DFT results

According to ωB97M-V//PBE0-D3(BJ), the gas-phase reaction HfCp2F2 → HfCp2F + F (remark: not checked against measurements) has a bond dissociation enthalpy at 298 K of 606.1 kJ/mol, a Gibbs energy of reaction at 298 K and 1 bar of 563 kJ/mol, a Gibbs energy of reaction at 500 K and 1 bar of 534 kJ/mol and a Gibbs energy of reaction at 700 K and 1 bar of 506 kJ/mol.
At the r²SCAN-D4//PBE0-D3(BJ) level, the gas-phase reaction BeEt2 → BeEt + Et (remark: not checked against measurements) shows a bond dissociation enthalpy at 298 K of 326.8 kJ/mol.
At the PBE0-D3(BJ) level, the gas-phase reaction W(iBu)F5 → WF5 + iBu shows a bond dissociation enthalpy at 298 K of 188.9 kJ/mol and a reaction entropy at 298 K and 1 bar of 212 J/(mol K).
At the CCSD(T)//PBE0-D3(BJ) level, the gas-phase reaction Cu(hfac)(thf) → Cu(hfac) + THF (hfac: hexafluoroacetylacetonato, thf: tetrahydrofuran) shows a bond dissociation enthalpy at 298 K of 115.8 kJ/mol.
According to r²SCAN-D4//PBE0-D3(BJ), the gas-phase reaction MgCl(SH) → MgCl + SH (remark: not checked against measurements) has a bond dissociation enthalpy at 298 K of 334.8 kJ/mol.
According to PBE0-D3(BJ), the gas-phase reaction GeCl3 → GeCl2 + Cl has a bond dissociation enthalpy at 298 K of 199.4 kJ/mol and a reaction entropy at 298 K and 1 bar of 125 J/(mol K).
According to ωB97M-V//PBE0-D3(BJ), the gas-phase reaction HfCl3(OAc) → HfCl3 + OAc (remark: not checked against measurements) has a bond dissociation enthalpy at 298 K of 551.2 kJ/mol, a Gibbs energy of reaction at 298 K and 1 bar of 497 kJ/mol, a Gibbs energy of reaction at 500 K and 1 bar of 459 kJ/mol and a Gibbs energy of reaction at 700 K and 1 bar of 422 kJ/mol.
According to CCSD(T)//PBE0-D3(BJ), the gas-phase reaction ZnMe(Me-amd) → Zn(Me-amd) + Me (Me-amd: N,N'-dimethylacetamidinato) (remark: the same calculation in ωB97M-V missed its lab check) has a bond dissociation enthalpy at 298 K of 316.9 kJ/mol.
At the PBE0-D3(BJ) level, the gas-phase reaction WCl5(NCO) → WCl5 + NCO (remark: not checked against measurements; spin-orbit coupling is treated only roughly) shows a bond dissociation enthalpy at 298 K of 254.8 kJ/mol and a reaction entropy at 298 K and 1 bar of 178 J/(mol K).
At the ωB97M(2)//PBE0-D3(BJ) level, the gas-phase reaction TaF4(NHMe) → TaF4 + NHMe (remark: not checked against measurements) shows a bond dissociation enthalpy at 298 K of 392.9 kJ/mol.
At the PBE0-D3(BJ) level, the gas-phase reaction Cr(mmp)3 → Cr(mmp)2 + mmp (mmp: 1-methoxy-2-methyl-2-propoxo) (remark: not checked against measurements) shows a bond dissociation enthalpy at 298 K of 295.1 kJ/mol and a reaction entropy at 298 K and 1 bar of 243 J/(mol K).
At the ωB97M-V//PBE0-D3(BJ) level, the gas-phase reaction TiCpI3 → TiCpI2 + I (remark: unsure, as CCSD(T) disagrees) shows a bond dissociation enthalpy at 298 K of 173.4 kJ/mol, a Gibbs energy of reaction at 298 K and 1 bar of 124 kJ/mol, a Gibbs energy of reaction at 500 K and 1 bar of 90 kJ/mol and a Gibbs energy of reaction at 700 K and 1 bar of 56 kJ/mol.
According to ωB97M(2)//PBE0-D3(BJ), the gas-phase reaction LaCp2(OEt) → LaCp2 + OEt (remark: not checked against measurements) has a bond dissociation enthalpy at 298 K of 468.8 kJ/mol.
According to ωB97M(2)//PBE0-D3(BJ), the gas-phase reaction CuCl → Cu + Cl has a bond dissociation enthalpy at 298 K of 366.8 kJ/mol.
At the CCSD(T)//PBE0-D3(BJ) level, the gas-phase reaction SrCp2 → SrCp + Cp (remark: not checked against measurements) shows a bond dissociation enthalpy at 298 K of 377.9 kJ/mol.
At the r²SCAN-D4//PBE0-D3(BJ) level, the gas-phase reaction TeMe(nPr) → TeMe + nPr (remark: spin-orbit coupling is treated only roughly) shows a bond dissociation enthalpy at 298 K of 192.1 kJ/mol.